| Crystal | Space group | Theory | Volume [Å³/atom] |
|---|---|---|---|
| Ta₂Ru₅SiB₂ | P4/mbm | DFT (r2SCAN) | 12.5 |
| SrLa5Te6 | C2/m | r2SCAN+rVV10 | 34.1 |
| Sr2NiSi2 | C2/m | DFT (r2SCAN) | 23.3 |
| Ba2Pd4InGe | P-3m1 | DFT (r2SCAN) | 24.8 |
| CaPd₂Au₁₀ intermetallic | Fmmm | DFT (r2SCAN) | 18.7 |
| Ni3O2(BO3) | Pbam | r2SCAN+U | 9.1 |
| TaNTe | R3̄m | r2SCAN+rVV10 | 18.7 |
| PtSeO3 | C2/m | r2SCAN+rVV10 | 14.6 |
| thallium iodide TlI₃ | R3̄m | r2SCAN+rVV10 | 47.7 |
| Ba₃TeSe₂ | Immm | r2SCAN+rVV10 | 38.4 |
| ZrTi5Fe6 | Cmmm | DFT (r2SCAN) | 13.2 |
| Y2PCl2 | P-3m1 | r2SCAN+rVV10 | 24.7 |
| NiRh₆Ga intermetallic | C2/m | DFT (r2SCAN) | 13.4 |
| ordered CaMg₀.₅Zn₀.₅ | P4/mmm | DFT (r2SCAN) | 27.7 |
| barium palladium germanide Ba₂PdGe | Amm2 | DFT (r2SCAN) | 32.5 |
| Ca3La3Pt4 | Amm2 | DFT (r2SCAN) | 26.2 |
| scandium phosphide Sc₆P₅ | C2/m | DFT (r2SCAN) | 20.1 |
| cesium sodium plutonium bromide Cs₂NaPuBr₆ | Fm3̄m | r2SCAN+rVV10 | 36.5 |
| sodium strontium fluoride NaSr₄F₁₀ | C2/m | DFT (r2SCAN) | 15.6 |
| thallium neptunium titanium selenide Tl₂Np₂TiSe₆ | C2/m | r2SCAN+rVV10 | 29.4 |
| mercury protactinium iodide HgPaI₆ | C2/m | r2SCAN+rVV10 | 41.4 |
| SrZn4Sn3 | P4/mmm | DFT (r2SCAN) | 23.4 |
| BaMg4In8 | I4/mmm | DFT (r2SCAN) | 25.7 |
| molybdenum manganese phosphide MoMn₂P | Cmcm | DFT (r2SCAN) | 12.9 |